First-principles data

Formula  Space group  Case  Theory  Result
Hf3PdCoCuAl3  P-6  -  PET-OMat-S (machine-learned potential)  lowest optical phonon frequency at Γ (imaginary shown as negative) 92.61 1/cm
monoclinic Ba2Au2Zn  No. 12  (001)-plane biaxial strain: -1.6%  HSE03  mean atomic volume 30.9 Å³/atom
monoclinic Zn6SSeTe4  No. 8  -  r2SCAN meta-GGA  mean atomic volume 27.0 Å³/atom
orthorhombic Eu4La4Sb3As  No. 38  -  GGA-PBEsol  density of states within about 0.4 eV of the Fermi energy 2.652 states/eV per atom; spin polarisation of the electronic states near the Fermi level 73.64 %; maximum site-projected spin moment 6.920 μ_B